DFT results

Calculations on Li_Be in SrBe₂N₂ [No. 140] with HSE06 (remark: further charges may be stable) yield a transition level above valence band (0/-1) of 0.81 eV and a transition level below conduction band (0/-1) of 2.26 eV.
With PBE0, we obtain for F on O's site next to Sr on Hf's site in HfO2 [Pca21] a transition level above valence band (-1/-3) of 6.14 eV.
Calculations on F_S in monoclinic Ga₂S₃ [No. 9] (at (0.2, 0.09, 0.63), Wyckoff 4a) with DD-RSH-CAM yield a transition level above valence band (+1/-1) of 2.37 eV, a transition level below conduction band (+1/-1) of 1.15 eV, a transition level above valence band (-1/-3) of 3.50 eV and a transition level below conduction band (-1/-3) of 0.03 eV.
With r2SCAN with HSE06 band edges, we obtain for Vac_Bi in Ca₂Bi₂O₅ [No. 14] (remark: By its imaginary polar vibration the perfect crystal would distort at 0 K, and these numbers are for the undistorted form) a transition level above valence band (-2/-3) of 1.06 eV and a transition level below conduction band (-2/-3) of 1.83 eV.
With HSE06, we obtain for the (Sc_Si–Ti_Si) defect complex in 4H-SiC (remark: at or just beyond a band edge in HSE06) a transition level above valence band (+1/0) of -0.10 eV and a transition level below conduction band (+1/0) of 3.24 eV.
With HSE06, we obtain for Cr on Zr's site in Cs2ZrF6 [P-3m1] a transition level above valence band (+1/0) of 1.83 eV, a transition level below conduction band (+1/0) of 7.38 eV, a transition level above valence band (0/-1) of 4.37 eV, a transition level below conduction band (0/-1) of 4.84 eV, a transition level above valence band (-1/-2) of 8.75 eV and a transition level below conduction band (-1/-2) of 0.47 eV.
Calculations on the (Li_Al–Li_Al) defect complex in AlN with HSE06 (remark: the host may rearrange around Li_Al–Li_Al(0); Li_Al–Li_Al can rearrange into a lower defect) yield a transition level above valence band (0/-1) of 1.66 eV and a transition level below conduction band (0/-1) of 3.94 eV.
With HSE06, we obtain for Vac_Cd in HgCd₃Te₄ [No. 115] (Wyckoff 2f, x = 0.5, y = 0.5, z = 0.25) a transition level above valence band (+2/0) of 0.36 eV, a transition level below conduction band (+2/0) of 0.76 eV, a transition level above valence band (0/-2) of 0.45 eV and a transition level below conduction band (0/-2) of 0.66 eV.
With DD-RSH-CAM, we obtain for N on O's site in SrBi2Nb2O9 [Cmc21] (site 8b at 0.08 0.48 0.2) (remark: further charges may be stable) a transition level above valence band (+3/+2) of 1.81 eV, a transition level below conduction band (+3/+2) of 2.53 eV, a transition level above valence band (+2/-1) of 2.00 eV and a transition level below conduction band (+2/-1) of 2.34 eV.
With r2SCAN, we obtain for Li on Zn's site next to Li on Zn's site in InGaZnO4 [P2/m] (an ordered alloy) a transition level above valence band (-1/-2) of 0.37 eV.
Calculations on Br_Se in beta-InSe with HSE06 yield a transition level above valence band (+1/0) of 1.18 eV and a transition level below conduction band (+1/0) of 0.02 eV.
Calculations on Si_S in olivine-type Ca₂SiS₄ (on the 8d position, fractional coordinates 0.17, 0.54, 0.27) with r2SCAN with HSE06 band edges (remark: further charges may be stable) yield a transition level above valence band (+4/+2) of 0.88 eV, a transition level below conduction band (+4/+2) of 3.38 eV, a transition level above valence band (+2/+1) of 1.36 eV, a transition level below conduction band (+2/+1) of 2.89 eV, a transition level above valence band (+1/0) of 1.83 eV and a transition level below conduction band (+1/0) of 2.43 eV.
Calculations on Nb on Mo's site in Ag2Mo2O7 [P-1] (site 2i at 0.24 0.73 0.04) with r2SCAN with HSE06 band edges yield a transition level above valence band (0/-1) of 0.91 eV and a transition level below conduction band (0/-1) of 2.17 eV.
With HSE06, we obtain for interstitial H in InGa2Te3 [C2/m] a transition level above valence band (+1/-1) of 1.06 eV and a transition level below conduction band (+1/-1) of 0.56 eV.
Calculations on Li on Ca's site in NaCa2IO6 [P21/c] with HSE06 (remark: further charges may be stable) yield a transition level above valence band (0/-1) of 0.96 eV and a transition level below conduction band (0/-1) of 3.93 eV.
With r2SCAN, we obtain for the (N_S–Ti_Mo) defect complex in 2H-MoS₂ [No. 194] (remark: N_S–Ti_Mo(-3) may not be converged; at or just beyond a band edge in HSE06) a transition level above valence band (-2/-3) of 1.14 eV.